Crystal	Symmetry	Theory	Result
rhombohedral strontium arsenate	#166	r2SCAN	density 4.96 g/cm³; cohesive energy 5.12 eV/atom
rhombohedral TaZrC2	#166	r2SCAN	volume 12.0 Å³/atom